Simulation summary

Task: estimate the PBEsol on rescaled r2SCAN geometries result for a free-standing 1.71 nm thick (0001) film of Ru (space group #194) (8 atomic planes, ordered array of 7.9 O adatoms per nm² on the upper surface).
Answer: electronic density of states D(E_F) per atom of the conducting material 0.902 states/(eV atom)

Q: What does scalar-relativistic CCSD(T) give for a single gas-phase pair of neutral Cs and Au atoms (lowest electronic state found, unrestricted calculation) (remark: unlike r2SCAN's)?
A: The net number of unpaired electrons at 0.5 Å is 0.00.

Q: What does HSE06 on r2SCAN+rVV10 geometries give for Zr dopant on the Hf site at the 180° (010) domain wall in orthorhombic Pca2_1 Hf0.5Zr0.5O2 (with the tetragonal pattern kept and the polar layers in register, cations ordered in planes that alternate along c, at -2% biaxial strain across the polar axis, charge 0, defect at (0, 0, 0) of the non-polar parent's cell, one defect per 53 Å² of wall, wall moving with oxygen staying in its cation tetrahedron) (remark: not checked against measurements; corrected for a drift in the clean cell's energy)?
A: The E_b (wall step through the defect, easier direction) is 0.095 eV, the energy barrier for the domain wall to step through the defect in the harder direction is 0.136 eV, the ΔE_barrier for the DW to pass the defect, overall, easier direction is 0.154 eV and the ΔE_barrier for the DW to pass the defect, overall, harder direction is 0.156 eV.

Q: What does r2SCAN+rVV10 give for one He atom in Al3O3N in the amorphous state (at the bottleneck of one simulation cell, within a ring of 5 Al, 1 N and 4 O, centered 1.67 Å from the nearest atom of the unperturbed glass, shortest contact He···O 1.93 Å) (remark: not checked against measurements; a learned potential made the glass)?
A: The permeation barrier (highest point on the lowest-barrier path through the glass, relative to the free gas) is 1.93 eV, the percolation barrier for diffusion through the glass, measured from the deepest site is 1.59 eV and the permeation-barrier zero-point correction ΔE_ZPE is 0.09 eV.

Task: estimate the RPBE ΔSCF on r2SCAN+rVV10 geometries result for a surface O atom (bonded to 3 Ti, and to Ti of the adsorbate; 0.1 Å above the adsorbate-free surface's top heavy atom) beside intact adsorbed TiCl4 on TiN(111) slab capped by a complete O plane in place of the next N plane, with one O–H bond per three capping O atoms (coverage 1.08 × 10¹⁴ cm⁻²) (remark: its lab check passed, but had no case like this; an idealized termination).
Answer: oxygen 1s electron binding energy below the Fermi level after calibration against a single experimental peak 531.10 eV

Task: estimate the ωB97X-D3(BJ) result for gaseous Hf(NMe2)2(OH)2 (name: bis(dimethylamido)dihydroxohafnium).
Answer: vibrational zero-point energy 5.114 eV

Task: estimate the HSE06 result for the C_i defect in baddeleyite-type HfO2 (ground-state structure at each charge state q) (remark: the supercell may bias an open shell's anisotropy; not checked against measurements).
Answer: ε(+2/+1) − E_VBM at ΔV/V = -1.5% (hydrostatic) 3.538 eV, ε(+2/+1) − E_VBM at ΔV/V = +1.5% (hydrostatic) 3.618 eV, ε(+2/+1) − E_VBM at -2% biaxial (001) strain 3.602 eV, ε(+2/+1) − E_VBM at +2% biaxial (001) strain 3.611 eV, (+2/+1) charge transition level above the VBM at -1% strain under uniaxial stress along [100] 3.581 eV and (+2/+1) charge transition level above the VBM at +1% strain under uniaxial stress along [100] 3.558 eV

Task: estimate the ωB97X-D3(BJ) result for gaseous Ti(OtBu)3 (name: tris(tert-butoxo)titanium).
Answer: Hirshfeld charge on Ti 0.54 e, Hirshfeld charge on each tert-butoxo ligand -0.18 e, Hirshfeld ρ_s(Ti) 0.98 and Hirshfeld spin population on each tert-butoxo ligand 0.01

Q: What does LAK on r2SCAN geometries give for an In atom (bonded to 5 O at 2.07 to 2.32 Å) in a-InGaZnO (In:Ga:Zn = 2:1:2) (pristine, quenched model 1) (remark: such values missed their lab check, which had only other elements; a learned potential made the glass)?
A: The ¹¹⁵In C_Q is 246 MHz.

Task: estimate the ωB97M-V/SMD//B3LYP-D4 result for the third transition state in the aqueous cleavage of the Si-O bond of Si(OH)3-OSiH3 (a cluster model of SiO2) by water (helped by H3PO4) (3 further explicit waters, etchant at 1 mol/L, associative path; at this point: H transfer).
Answer: Wiberg index of the scissile Si–O bond to the leaving group 0.41, partial charge on the central Si from IAO population analysis 1.87 e and IAO atomic charge on the departing O atom -0.89 e

Q: What does r2SCAN+rVV10//rev-vdW-DF2 give for the reaction Cu(CH3CH(CH2)CH3)* + H* → Cu* + CH3CH(CH3)CH3* on Al-terminated θ-CuAl2(001) (remark: this method puts whole depositions too far uphill; the surface itself rearranges)?
A: The reaction energy for separately adsorbed reactants and products is -0.55 eV.

Q: What does HISS give for ordinary Zn–O bond in the vicinity of the interface of amorphous HfO2 on amorphous InGa3Zn2O8 (0.2 Å into the amorphous InGa3Zn2O8 from interface 2, total charge 0, reaction: Zn-O + H2 → Zn-H + H-O) (remark: one path at one site in one model; not checked against measurements)?
A: The E_IS − E(site⁰) − E(H2, gas) is 1.39 eV, the transition-state energy relative to the isolated neutral site and gas-phase H2 is 1.57 eV and the energy of the final state with respect to the neutral site plus free H2 is 0.69 eV.

Q: What does RPBE//rev-vdW-DF2 give for the reaction C2H5* → C2H4* + H* on Ir(211)?
A: The reaction barrier measured from the adsorbed reactant is 0.37 eV.

Task: estimate the B2GP-PLYP-D3(BJ)//ωB97X-D3(BJ) result for the gas-phase dissociative electron attachment e⁻ + TaCl2(OMe) → TaCl2⁻ + OCH3 (remark: not checked against measurements; a ground state's spin is unsure).
Answer: thermodynamic energy threshold E_thr at 0 K 3.62 eV

Q: What does harmonic transition-state theory on r2SCAN+rVV10//rev-vdW-DF2 give for the reaction cyclo[CH(Si)CHCHCHCH]* → (Cp)* + Si* on Si-terminated tetragonal MoSi2(112) (remark: the same calculation in rev-vdW-DF2 missed its lab check on barriers)?
A: The log10(k_f/s⁻¹) at 200 °C is 9.1, the log10(k_f/s⁻¹) at 300 °C is 10.0 and the log10(k_f/s⁻¹) at 400 °C is 10.7.

Task: estimate the harmonic transition-state theory on rev-vdW-DF2 result for CH2NC_ad → CHNC_ad + H_ad on IrSi (011) (Si-terminated, axes b < a < c) (remark: this method missed its lab check on barriers).
Answer: log10(k_f/s⁻¹) at 200 °C 3.6, log10(k_f/s⁻¹) at 300 °C 5.2, log10(k_f/s⁻¹) at 400 °C 6.3 and log10 of the reverse rate constant in s⁻¹ at 300 °C, per site at unit coverages 9.1

Q: What does DD-RSH-CAM give for the As_i defect in B1 MgO (remark: the guest may have taken a host atom's site; this charge state isn't settled)?
A: The shortest As–O bond length, q = +5 is 1.76 angstrom and the shortest As–Mg bond length, q = -3 is 2.32 angstrom.

Q: What does r2SCAN give for TaN (space group #187) (WC-type, equibiaxial tensile strain in the (0001) plane, relaxed along the plane normal)?
A: The volumetric strain under a biaxial strain of 12% is 21.8 % and the volumetric strain under a biaxial strain of 14% is 25.8 %.

Q: What does PBEsol ΔSCF on r2SCAN geometries give for the Ge_Si-Sn_Si associate in c-Si (charge 0, atom: Sn with 3 Si at 2.53 Å and 1 Ge at 2.57 Å, part of the defect) (remark: such values missed their lab check, which had only other elements; one k-point can split like atoms by about 0.3 eV)?
A: The Sn 3d core-level binding energy shift relative to substitutional Sn on the Si site in charge state 0 is 0.00 eV.

Q: What does r2SCAN+rVV10 give for wurtzite Al0.67Sc0.33N with Mg on 8.33% of the cation sites and O on 8.33% of the anion sites (stress-free, one quasi-random Al28Sc16Mg4N44O4 cell, uniform polarization reversal through the layered hexagonal structure) (remark: this method missed its lab check; real films switch at far lower fields)?
A: The E_c (intrinsic, max. path slope, forward) is 10.3 MV/cm and the ideal coercive field from the steepest point of the switching energy profile, backward is 10.5 MV/cm.

Q: What does LAK on r2SCAN geometries give for an H atom (neighbours Ga at 1.54 Å (which has 3 O), Ga at 1.81 Å (5 O); nearest O at 2.41 and 2.50 Å) at interstitial H (charge -1; as H on metal; nearest metals Ga at 1.5 Å, Ga at 1.8 Å, Ga at 3.0 Å, Ga at 3.1 Å and Ga at 3.2 Å) in amorphous Ga-Zn mixed oxide with a molar Ga-to-Zn ratio of 5:1 (remark: such values missed their lab check, which had only other elements; a learned potential made the glass; usually not the lowest form at this charge)?
A: The quadrupolar coupling C_Q(²H) is 0.119 MHz and the EFG tensor asymmetry is 0.08.

Q: What does HSE06 give for the Au_Zn defect in B4 ZnO (charge 0, spin 1/2, about Cs symmetry, nucleus: O with 3 Zn at 1.94 to 2.02 Å and 1 Au at 2.04 Å, 2.04 Å from the atom with the most spin, mean of 2 alike)?
A: The ¹⁷O principal hyperfine coupling constant (smallest in magnitude) is 3.85 MHz, the ¹⁷O HFC principal value A_ii (second largest in magnitude) is 5.27 MHz, the ¹⁷O HFC principal value A_ii (greatest in magnitude) is -43.1 MHz and the core correction A_1c to the ¹⁷O Fermi-contact hyperfine coupling is 12.5 MHz.

Task: estimate the r2SCAN+rVV10 result for the reaction GeH4(g) → GeH3* + H* (dissociative adsorption) at the two atoms of one dimer (bare Si and bare Si) on bare Si(001)-2×1 surface with one As atom buried just below the reaction site (lateral cell area of 2.36 nm²) (remark: this method missed its lab check on barriers).
Answer: ΔE‡ (from the adsorbed state) 0.42 eV, E_TS relative to separated reactants -0.01 eV, reverse activation energy 2.21 eV and overall activation energy, largest rise from any state to a later one 0.42 eV

Task: estimate the RPBE//rev-vdW-DF2 result for Nb(CH3)3Cl2(a) → Nb(CH3)3Cl(a) + Cl(a) on the Si-terminated (10-12) face of NbSi2 (remark: this method puts whole depositions too far uphill).
Answer: reaction energy for separately adsorbed reactants and products -0.93 eV